Simulation summary

RPBE run on danburite (CaSi₂B₂O₈) finished: formation energy = -2.6 eV per atom